Computed values

initial complex of WH<sub>2</sub>Br<sub>3</sub> with BH<sub>3</sub> on the gas-phase ligand-exchange pathway to WH<sub>3</sub>Br<sub>2</sub> + BH<sub>2</sub>Br, spin-1/2 state; ωB97X-D3(BJ); d(W–Br) for the bond broken by the reaction: 2.43 angstrom; Mayer bond index of the W-Br bond that the reaction cleaves: 1.14; d(B–H) for the bond broken by the reaction: 1.28 angstrom; Mayer bond index of the B-H bond that the reaction cleaves: 0.62; W–H separation for the bond created by the reaction: 1.92 angstrom; MBO of the W–H bond that forms in the reaction: 0.32
ligand-exchange intermediate for WBr5(g) + TiCl4(g) → WBr4Cl(g) + TiBrCl3(g), doublet, old and new bonds both present; ωB97X-D3(BJ); d(W–Br) for the bond broken by the reaction: 2.56 angstrom; Mayer bond index of the W-Br bond that the reaction cleaves: 0.69; d(Ti–Cl) for the bond broken by the reaction: 2.55 angstrom; Mayer bond index of the Ti-Cl bond that the reaction cleaves: 0.48; W–Cl separation for the bond created by the reaction: 2.41 angstrom; MBO of the W–Cl bond that forms in the reaction: 0.73